Simulation summary

Ge3PtSm2 [Pmm2, #25]; r2SCAN meta-GGA; density: 9.14 g/cm³; energy above competing phases: 33 meV/atom; states at Fermi level: 0.40 per eV per atom
ZnTe, doped with 10^16.9 cm⁻³ P and 10^17 cm⁻³ Cl, grown at 400 °C with anion share 0.3; VASP (PBEsol with hybrid band edges); log10 of the holes per cm³: 12.06; log10 of the compensating charge per cm³: 17
Hf-doped Ru Σ7(21-30) GB; our DFT code (PBE); work of separation: 5.14 J/m²; segregation energy: -2.13 eV per solute; embrittling potency: -0.342 eV per solute; segregation energy of the least bound solute: -2.13 eV
Cs2O4PdPt2 [C2/m, #12]; r²SCAN+rVV10; net magnetic moment: 0.0 μB per atom
BaF7NiRb [Cc, #9]; r²SCAN+U; net magnetic moment: 0.0 μB per atom
In2O3: In2O3 with 1 Ga, 1 Sn and 1 H added, and 2 In and 1 O removed, in charge state +2, structure 77e9ba; r2SCAN meta-GGA; energy from the start: -0.37 eV
F6InY [R-3, #148]; r²SCAN+rVV10; hole mass in the heaviest direction: 13.86 mₑ; holes' distance to the next band at their edge: 0.09 eV; electrons' least distance to the next band, among the states near their edge: 2.73 eV; holes' least distance to the next band, among the states near their edge: 0.00 eV
CEu2O5 [C2, #5]; r2SCAN meta-GGA (remark: the magnetic order is undecided); largest atomic moment: 5.97 μB; magnetisation: 1.35 T; size of the spin polarisation at Fermi level: 100 %; lead of parallel spins over the best other order: 0.0 meV per magnetic atom